First-principles data

* InGaAlP3 in P3m1, No. 156: DFT-r2SCAN theoretical smallest valence-to-conduction band gap at the same k-point 1.517 eV
* 4H-silicon: HSE06@PBE theoretical smallest valence-to-conduction band gap at the same k-point 1.936 eV; vs observed: Si (Fd-3m): smallest direct gap 3.37 eV (298 K)
* ordered MgS0.5Se0.5 in P3m1, No. 156: HSE03 theoretical smallest valence-to-conduction band gap at the same k-point 3.675 eV
* ordered AlSe0.5S0.5, freestanding sheet: HSEsol theoretical smallest valence-to-conduction band gap at the same k-point 3.441 eV